Simulation summary

Hafnium diffusion via vacancies in tetragonal Ru2Al3 in I4/mmm (starting from Hf_Ru + V_Ru, lowest-energy pair with Hf moved to the Al site) was studied in PBEsol on r²SCAN geometries (remark: not checked against measurements; an upper bound; activation energies built on it missed their lab check), where its migration barrier (within the (001) plane) equals 3.16 eV, its upper bound on the migration barrier (in all three dimensions) equals 6.85 eV and its top of the highest hop in which the guest moves (above the lowest guest-vacancy pair) equals 1.74 eV. diffusion of the pair of substitutional Cu and a vacancy on Ti sites along the Σ5 (210)[001] symmetric tilt grain boundary in rock-salt TiN was studied in PBEsol (remark: not checked against measurements), where its migration barrier (along [001]) equals 3.10 eV. Within PBEsol, diffusion of the interstitial N along the Σ5 (310)[001] symmetric tilt grain boundary in CsCl-type NiAl (remark: not checked against measurements) is found to have a migration barrier (along [001]) of 0.37 eV, a migration barrier (along [1-30]) of 1.40 eV, a migration barrier in the easiest direction minus the bulk's of -0.14 eV and a migration barrier in the easiest direction minus the bulk's, plus the segregation energy of -1.41 eV. Within RPBE on r²SCAN geometries, molybdenum interstitial migration in orthorhombic dinickel silicide in Pnma (lattice constants ordered as b < a < c) (remark: not checked against measurements; the whole cell distorts, so it may depend on the cell's size) is found to have a migration barrier (along [010]) of 1.86 eV, a migration barrier (in all three dimensions) of 2.16 eV and a solution energy at the highest saddle (against bulk Mo) of 5.23 eV. Rhodium diffusion via vacancies in tetragonal niobium trialuminide in I4/mmm (substitutional on the Al site, paired with V_Al) was studied in RPBE on r²SCAN geometries (remark: not checked against measurements; activation energies built on it missed their lab check), where its migration barrier (within the (001) plane) equals 1.65 eV, its upper bound on the migration barrier (in all three dimensions) equals 1.76 eV and its top of the highest hop in which the guest moves (above the lowest guest-vacancy pair) equals 1.65 eV. Within RPBE on r²SCAN geometries, antimony diffusion via vacancies in tetragonal copper dialuminide in I4/mcm (substitutional on the Al site, paired with V_Al) (remark: not checked against measurements; an upper bound; activation energies built on it missed their lab check) is found to have a migration barrier (along [001]) of 0.68 eV, a upper bound on the migration barrier (within the (110) plane) of 0.76 eV, a upper bound on the migration barrier (in all three dimensions) of 0.92 eV and a top of the highest hop in which the guest moves (above the lowest guest-vacancy pair) of 0.57 eV. Nickel interstitial migration in zinc oxide (path: the lowest for long-range travel within one plane, charge +2) was studied in HSE06 (remark: not checked against measurements), where its migration barrier equals 1.17 eV. Within RPBE, diffusion of the pair of substitutional P and a vacancy on Si sites along the (211) twin boundary in C11b MoSi2 (remark: not checked against measurements) is found to have a migration barrier (along [1-20]) of 1.22 eV, a migration barrier (along [21-5]) of 1.22 eV and a migration barrier in the easiest direction minus the bulk's of 0.45 eV. Within RPBE on r²SCAN geometries, beryllium diffusion via vacancies in orthorhombic molybdenum mononitride in Pnma (replacing molybdenum, paired with a molybdenum vacancy, with b < c < a) (remark: not checked against measurements; the perfect host can distort, which makes this less sure; a structure wasn't relaxed in its final electronic state; activation energies built on it missed their lab check) is found to have a migration barrier (along [010]) of 2.92 eV, a upper bound on the migration barrier (in all three dimensions) of 3.20 eV and a top of the highest hop in which the guest moves (above the lowest guest-vacancy pair) of 2.92 eV. Ruthenium interstitial migration in zincblende zinc sulfide in F-43m (path: the lowest for long-range travel, charge 0) was studied in r2SCAN (remark: not checked against measurements), where its migration barrier equals 0.66 eV, its migration volume (positive if pressure raises the barrier) equals 8.1 Å³, its slope of the migration barrier with tensile biaxial strain in the (001) plane (minimum over orientations) equals -45 meV/%, its slope of the migration barrier with tensile biaxial strain in the (001) plane (maximum over orientations) equals -6 meV/%, its slope of the migration barrier with tensile strain under uniaxial stress along [110] (minimum over orientations) equals -47 meV/% and its slope of the migration barrier with tensile strain under uniaxial stress along [110] (maximum over orientations) equals 11 meV/%. Within r2SCAN, Cd migration by the vacancy mechanism in Mo3Si in Pm-3n (on Mo's site, paired with a vacancy of Mo) (remark: not checked against measurements; an upper bound; activation energies built on it missed their lab check) is found to have a migration barrier (along [010]) of 3.61 eV, a upper bound on the migration barrier (in all three dimensions) of 3.92 eV and a top of the highest hop in which the guest moves (above the lowest guest-vacancy pair) of 2.06 eV. Mg migration by the interstitial mechanism in TiSi2 in Fddd (axes a < b < c) was studied in r2SCAN (remark: not checked against measurements), where its migration barrier (along [101]) equals 0.67 eV, its migration barrier (in all three dimensions) equals 1.09 eV and its energy of the true interstitial above the lowest form, where it takes a host atom's site equals 0.52 eV. Within HSE06, Ta migration by the interstitial mechanism in monoclinic ZrO2 in P21/c (path: the lowest for long-range travel along one line, charge +2) (remark: not checked against measurements) is found to have a migration barrier of 2.73 eV. Within RPBE on r²SCAN geometries, Hf migration by the vacancy mechanism in IrAl in Pm-3m (starting from Hf on Ir's site and a vacancy of Ir, whose lowest pair has Hf moved to Al's site) (remark: not checked against measurements; an upper bound; activation energies built on it missed their lab check) is found to have a migration barrier (in all three dimensions) of 3.85 eV and a top of the highest hop in which the guest moves (above the lowest guest-vacancy pair) of 1.83 eV. Gold interstitial migration in tetragonal Nb4N3 in I4/mmm was studied in RPBE on r²SCAN geometries (remark: not checked against measurements), where its migration barrier (within the (001) plane) equals 3.30 eV, its upper bound on the migration barrier (in all three dimensions) equals 3.87 eV and its solution energy at the highest saddle (against bulk Au) equals 8.38 eV. Rhodium interstitial migration in hexagonal Ta2AlC in P6_3/mmc was studied in r2SCAN (remark: not checked against measurements), where its migration barrier (within the (001) plane) equals 0.60 eV, its upper bound on the migration barrier (in all three dimensions) equals 9.67 eV and its solution energy at the highest saddle (against bulk Rh) equals 0.80 eV. Indium interstitial migration in cubic ruthenium monosilicide in Pm-3m was studied in PBEsol on r²SCAN geometries (remark: not checked against measurements), where its migration barrier (in all three dimensions) equals 3.13 eV and its solution energy at the highest saddle (against bulk In) equals 11.23 eV. Within RPBE on r²SCAN geometries, Mg migration by the vacancy mechanism in NbB2 in P6/mmm (on Nb's site, paired with a vacancy of Nb) (remark: not checked against measurements; activation energies built on it missed their lab check) is found to have a migration barrier (within the (001) plane) of 6.08 eV, a upper bound on the migration barrier (in all three dimensions) of 8.23 eV and a top of the highest hop in which the guest moves (above the lowest guest-vacancy pair) of 2.71 eV. diffusion of the Ti self-interstitial along the coincidence interface of C54 TiSi2(001) with N-terminated wurtzite AlN(000-1) (0.1° twist, 4:9 matching of 2D unit cells, 2.5% and 1.9% strain on the AlN side, axes a, b, c in order of increasing length) was studied in RPBE (remark: the same calculation in r2SCAN missed its lab check; an idealized interface; the defect's lowest form includes an antisite, and might come apart), where its migration barrier (along [110]) equals 1.39 eV and its migration barrier (in the plane, perpendicular to [110]) equals 1.39 eV. Zinc diffusion via vacancies in hexagonal rhenium in P6_3/mmc (substitutional on the Re site, paired with V_Re) was studied in PBEsol on r²SCAN geometries (remark: not checked against measurements), where its migration barrier (in all three dimensions) equals 1.84 eV, its top of the highest hop in which the guest moves (above the lowest guest-vacancy pair) equals 1.27 eV and its solute-vacancy binding energy (positive if they attract) equals 0.22 eV. Within RPBE, diffusion of the pair of substitutional Mn and a vacancy on Si sites in bulk fluorite NiSi2 (remark: not checked against measurements) is found to have a migration barrier of 1.23 eV. Within optB86b-vdW on r²SCAN geometries, potassium diffusion via vacancies in orthorhombic iridium monosilicide in Pnma (Si-substitutional, in a pair with V_Si, axes chosen so that c > a > b) (remark: not checked against measurements; the whole cell distorts, so it may depend on the cell's size; an upper bound; activation energies built on it missed their lab check) is found to have a migration barrier (along [010]) of 2.61 eV, a upper bound on the migration barrier (in all three dimensions) of 3.23 eV and a top of the highest hop in which the guest moves (above the lowest guest-vacancy pair) of 1.24 eV. Silicon diffusion via vacancies in cubic ScAl in Pm-3m (substitutional on the Al site, paired with V_Al) was studied in r2SCAN (remark: not checked against measurements; the whole cell distorts, so it may depend on the cell's size; an upper bound; activation energies built on it missed their lab check), where its migration barrier (in all three dimensions) equals 2.81 eV and its top of the highest hop in which the guest moves (above the lowest guest-vacancy pair) equals 2.31 eV. Within PBEsol on r²SCAN geometries, iridium diffusion via vacancies in cubic niobium in Im-3m (substitutional on the Nb site, paired with V_Nb) (remark: not checked against measurements) is found to have a migration barrier (in all three dimensions) of 1.95 eV, a top of the highest hop in which the guest moves (above the lowest guest-vacancy pair) of 1.95 eV and a solute-vacancy binding energy (positive if they attract) of 0.24 eV.